Simulation summary

According to PET-OMat-S (machine-learned potential), CoPtNi5 (R3m, #160) has a C44 of 78.15 GPa, an isotropic Poisson ratio (VRH) of 0.303, a longitudinal wave speed c_L in a polycrystal of 5.495 km/s, an isotropic aggregate V_S of 2.922 km/s and a Debye characteristic temperature from elastic data of 427.8 K.

According to r2SCAN meta-GGA, germanium incorporated on the gallium sublattice (site 3 of 4) in CdGa5Al5O16 (Cm, #8) (1 out of 5) has an a of 10.17 angstrom, a cell parameter along the b axis of 5.856 angstrom, a unit-cell edge length c of 9.938 angstrom, an average of the 6 shortest interatomic distances from the doping site of 2.118 angstrom and an atomic volume change ΔΩ/Ω_0 of 1.737 %.

At the HISS level, a (101)-oriented surface of Zr4In2N (I4_1/amd, #141) (8.7-Å-thick slab) (remark: doubtful: it includes the strain energy of another functional's geometry) shows a surface formation energy of 1.9 J/m².

According to r²SCAN+rVV10, CuO (P4_2/mmc, #131) has an electronic density of states near the Fermi level (within about 0.4 eV) of 0.567 states/eV per atom.